RPBE ΔSCF on r²SCAN+rVV10 geometries run on bare (111)-oriented copper surface, surface Cu atom (bonded to 9 Cu, and to B of the adsorbate; level with the adsorbate-free surface's top heavy atom; one of 2 alike) beside the adsorbed product of the step B2H6 → H* + B2H5* (B2H6 dissociates at its B-H bond), coverage 1.14 per nm² (remark: its lab check passed, but had no case like this; the product may have lower forms) finished: core-level Cu 2p3/2 binding energy (from the Fermi level, calibrated to one measured line) = 932.82 eV, core-level Cu 2p3/2 binding-energy shift (relative to the substrate's own line) = 0.01 eV
HSE06 on r²SCAN geometries run on amorphous oxide with a metal composition of In:Ga:Zn = 4:2:3, O atom (bonded to 2 In and 1 Ga; 3.10 Å from the defect) at an O vacancy (charge +2; the missing O was bonded to 1 In, 1 Ga and 1 Zn; nearest metals In at 2.3 Å, Zn at 2.7 Å, Zn at 2.7 Å, Ga at 3.2 Å and Ga at 3.4 Å) (remark: such values missed their lab check; a learned potential made the glass; includes a lasting rearrangement of the glass) finished: quadrupole coupling C_Q of ¹⁷O = 5.18 MHz
r²SCAN run on wurtzite GaN (P63mc), Fe on Ga's site next to a vacancy of N, net spin 4 μB at charge 0 and 3 μB at charge -1 (remark: this method missed its lab check) finished: transition level above valence band (0/-1) = 1.70 eV, transition level below conduction band (0/-1) = 0.66 eV
r²SCAN run on polar orthorhombic (Pca21) Hf0.5Zr0.5O2 with N on 3.12% of the anion sites and compensating vacancies on 1.56% of the O sites, (001) film at -2% biaxial strain, one quasi-random Hf16Zr16O61N2 cell (remark: not checked against measurements) finished: lattice constant a = 5.157 Å, lattice constant b = 4.952 Å, lattice constant c = 5.162 Å
r²SCAN on HSE06 geometries run on zircon-type hafnium silicate, Ti_Hf-V_O complex, charge -2, spin 1, about Cs symmetry, nucleus: Si with 3 O at 1.69 to 1.70 Å, 2.85 Å from the atom with the most spin (remark: the isotropic part lacks core polarization) finished: isotropic ²⁹Si hyperfine coupling a = 45.8 MHz, axial ²⁹Si hyperfine coupling b (A∥ = a + 2b) = 2.27 MHz
r²SCAN run on amorphous oxide with a metal composition of In:Ga:Zn = 1:1:2, In atom (bonded to 5 O and 1 H; to 6 O without the defect; 2.04 Å from the defect) at an O vacancy holding one H (charge +1; as H on metal; the missing O was bonded to 2 In and 2 Zn; nearest metals Zn at 1.7 Å, In at 2.2 Å, In at 2.5 Å, Zn at 2.7 Å and Ga at 3.2 Å) (remark: not checked against measurements; a learned potential made the glass; without the cell's charged background, about 0.2 eV higher per unit of positive charge; with the core hole its sign may differ) finished: initial-state In 1s binding-energy shift (relative to its element's mean in the defect-free film) = 0.60 eV, initial-state In 1s binding-energy shift (relative to the same atom without the defect) = 0.44 eV
transition-state theory with Eckart tunneling on r²SCAN-D4//ωB97X-D3(BJ) run on gas-phase ligand exchange Cu(acac)2 + SiH(CH3)3 → CuH(acac) + Si(CH3)3(OC(CH3)(CHC(CH3)(O))), acac: acetylacetonate (remark: not checked against measurements) finished: log10 of the rate constant in cm³ molecule⁻¹ s⁻¹ (100 °C, high-pressure limit) = -28.5, log10 of the rate constant in cm³ molecule⁻¹ s⁻¹ (200 °C, high-pressure limit) = -25.7, log10 of the rate constant in cm³ molecule⁻¹ s⁻¹ (300 °C, high-pressure limit) = -23.9, log10 of the rate constant in cm³ molecule⁻¹ s⁻¹ (400 °C, high-pressure limit) = -22.6
r²SCAN+rVV10//rev-vdW-DF2 run on reaction 1/2 [RhCl(PF3)2]2(g) + 4/3 Al(CH3)3(g) → RhAl(s) + 1/3 AlCl3(g) + 2 PF3(g) + 4 CH3(g) (remark: this method missed its lab check, putting depositions too far uphill) finished: reaction free energy with each gas at 1 bar (400 °C) = -0.04 eV
HSE06 run on monoclinic ZrO2 (P21/c), Nb on Zr's site next to interstitial H, charge +1, spin 1/2, about C1 symmetry, nucleus: Zr with 7 O at 2.05 to 2.26 Å, 3.41 Å from the atom with the most spin finished: net spin on the atom (in its Voronoi cell) = 0.007 electrons, net s spin on the atom (in its PAW sphere) = 0.002 electrons, net d spin on the atom (in its PAW sphere) = 0.005 electrons
r²SCAN run on non-crystalline In-Ga oxide of metal composition In:Ga = 1:2, Ga atom (bonded to 5 O; 3.41 Å from the defect) at interstitial H (charge -1; as H on metal; nearest metals Ga at 1.7 Å, In at 1.9 Å, In at 2.4 Å, Ga at 2.9 Å and Ga at 3.4 Å) (remark: not checked against measurements; a learned potential made the glass; usually not the lowest form at this charge; without the cell's charged background, about 0.2 eV higher per unit of positive charge; with the core hole its sign may differ) finished: initial-state Ga 1s binding-energy shift (relative to its element's mean in the defect-free film) = -0.38 eV, initial-state Ga 1s binding-energy shift (relative to the same atom without the defect) = -0.05 eV
r²SCAN+rVV10//rev-vdW-DF2 run on the reaction RhCl(CO)2* → Rh(CO)2* + Cl* on Rh(111) precovered with 15.9 Zn per nm², 1.01 nm² cell (remark: the same calculation in rev-vdW-DF2 missed its lab check on clean surfaces' barriers; it may split as it lands; the slab's lower magnetic state isn't used) finished: activation barrier from the adsorbed reactant = 0.02 eV
r²SCAN+rVV10 run on ZrO2:Pr (12.5 cat%) in the monoclinic P21/c phase with compensating V_O on 3.12% of sites, stress-free, one quasi-random Zr28Pr4O62 cell (remark: not checked against measurements) finished: Hill bulk modulus = 170 GPa, Hill shear modulus = 80 GPa